Computed values

crystal  case  functional  remark  result
the reaction SiH3CH3* → CH3* + SiH3* on Si-terminated TaSi2(10-12) precovered with 17.7 Ta per nm²  1.53 nm² cell  harmonic transition-state theory on RPBE//rev-vdW-DF2  it may split as it lands; the layer has a lower arrangement that the search missed; the barrier may be too high, as the path starts above the reactants' lowest state  log10 k_f(200 °C) in s⁻¹ 3.8; log10 k_f(300 °C) in s⁻¹ 5.4; log10 k_f(400 °C) in s⁻¹ 6.6
reaction Hf(cyclo[CCHCHCHCH])(Cp)* → Hf(cyclo[CCHCHCHCH])* + (Cp)* on Hf/N-terminated HfN(100)  -  harmonic transition-state theory on RPBE//rev-vdW-DF2  a lower minimum than the products' lies just after the saddle; DFT didn't follow the whole path  lg(k_rev/s⁻¹) at 300 °C, site-normalised, unit coverages 8.3
a shorted capacitor of wurtzite Al0.67Sc0.33N (0001) between Pt(111) electrodes  8 cation planes thick, ordered alloy with zigzag chains of the rarer cation, fcc Pt strained to fit the film, abrupt single-domain model, with Ta in place of the metal of the electrode's first plane at its top interface, polarized away from the top interface  TASK on r2SCAN+rVV10 geometries  not checked against measurements; an electrode reconstructed  out-of-plane electric field in the film (negative when opposite to the polarization) 9.4 MV/cm
non-polar orthorhombic (Pbcn) Hf0.75Zr0.25O2 with Sc on 6.25% of the cation sites and compensating vacancies on 1.56% of the O sites  stress-free, one quasi-random Hf23Zr7Sc2O63 cell  HSE06 on r2SCAN+rVV10 geometries  not checked against measurements  calculated band gap E_g (counting any defect levels) 5.34 eV
tetragonal (P42/nmc) ZrO₂ with Al on 12.5% of the cation sites and compensating vacancies on 3.12% of the O sites, the dopants filling adjacent cation planes in turn normal to the polar phase's a axis  Zr₂₈Al₄O₆₂ supercell, zero stress  r2SCAN+rVV10  this method missed its lab check; the polar phase is strongly distorted  energy relative to the polar orthorhombic Pca2_1 phase -9.1 meV per formula unit
a-In–Ga–Zn–O with cation ratio In:Ga:Zn = 2:1:1  In atom (bonded to 5 O; to 6 O without the defect; 3.88 Å from the defect) at an O vacancy (charge +2; the missing O was bonded to 1 In and 2 Ga; nearest metals Ga at 1.7 Å, Ga at 2.2 Å, In at 2.3 Å, Zn at 3.1 Å and In at 3.3 Å)  r2SCAN meta-GGA  such values missed their lab check, which had only other elements; a learned potential made the glass; includes a lasting rearrangement of the glass; the sign means little, as η is near 1  quadrupole coupling constant C_Q of ¹¹⁵In 283 MHz; asymmetry parameter η of the electric field gradient tensor 0.90
F-43m InSb containing 2.3×10²⁰ cm⁻³ of Mg_In defects (1.56% of In sites)  neutral dopants in a periodic supercell, lattice constants fixed at the undoped r2SCAN+rVV10 values, without SOC  r2SCAN meta-GGA  the same calculation in HSE06 missed its lab check  absorption-edge blueshift of the pristine host in the rigid-band approximation (RBA) at equivalent hole doping 0.257 eV; optical effective mass of the undoped host at the same hole concentration in the rigid-band approximation 0.364 mₑ; rigid-band unscreened plasma energy of the pristine host at equal hole density 0.924 eV
TS1 of the acid hydrolysis, with H₃O⁺ in aqueous solution, of the Si-O bond linking Si(OSiH₃)(OH)₂ and OSiH₃ in a SiO₂ cluster model  2 further explicit waters, etchant at 1 mol/L, associative path; at this point: Si-O forms and H transfer  B3LYP-D4/C-PCM  -  internuclear distance of the scissile Si–O bond to the leaving group 1.760 Å; modulus of the imaginary frequency ω_i 309 cm^-1; bond-forming Si–O distance 2.149 Å; entering group–reaction centre–leaving group angle 178 °